Calculated properties

CuBiS2 (space group R-3m) by HSEsol → calculated band gap 1.5 eV [measured: CuBiS2 (Pnma): band gap = 1.65 eV]
monoclinic Sc2AlInN4 (space group #6) by GAM → m_h* (harmonic average over directions) 2.391 m_0, Voigt–Reuss–Hill shear modulus 58.23 GPa, modulus of elasticity (Hill average) 152.7 GPa, highest zone-center phonon frequency of the computed cell 637.6 cm-1, Poisson's ratio (Voigt–Reuss–Hill average) 0.311, polycrystalline longitudinal sound velocity 7.067 km/s
monoclinic PbGeP2O8 (space group #15), neutral antisite Pb on the P sublattice, 48-atom cell by r²SCAN → net magnetic moment of the simulation cell (spin only) 1 Bohr magnetons, highest spin magnetic moment among all atomic sites 0.405 Bohr magnetons
rhombohedral Lu2Te3 (11-20) (space group #148), 11.0 Å film by GGA-PBEsol → calculated band gap 0.9 eV
Ta5W4Ru, slab model of the (110) surface, about 9 Å thick, with Cu for the outermost Ru by vdW-DF2 → D(E) averaged from about 0.2 eV below to about 0.2 eV above E_F 0.797 states/eV per atom
SbSeCl (space group C2/m), sheet, 2 layers by mTASK → ionization potential (IP) 6.1 eV
orthorhombic CaSn2S5 (space group #59), neutral Ca vacancy defect, 32-atom cell by r2SCAN+D3(BJ) → net magnetic moment of the simulation cell (spin only) 2 Bohr magnetons, highest spin magnetic moment among all atomic sites 0.355 Bohr magnetons
tetragonal La2Cr2CSi2 (100) (space group #139), 6.0 Å film by GGA-PBEsol → surface energy σ 1.5 J/m^2
tetragonal Sr2ZnSi2O7 (space group #113), B substitutional on Si, 1 in 8 by DD-r2SCANH (remark: doubtful) → calculated widest gap in the density of states around E_F 4.846 eV
YSi2 (space group P6/mmm), Li substituting for Si, 1 in 16 by r2SCAN+D3(BJ) → D(E) averaged from about 0.4 eV below to about 0.4 eV above E_F 0.437 states/eV per atom
tetragonal Zr3TiN4 (100) (space group #139), 4.5 Å film by r2SCAN+SOC (remark: doubtful) → D(E) averaged from about 0.2 eV below to about 0.2 eV above E_F 0.496 states/eV per atom
Sr11Ca (space group P4/mmm) by GGA-PBEsol → D(E) averaged from about 0.4 eV below to about 0.4 eV above E_F 1.354 states/eV per atom